DFT results

r²SCAN+rVV10 gives NaPaKr2Cl6 (P312) a net moment of 0.00 μB/atom.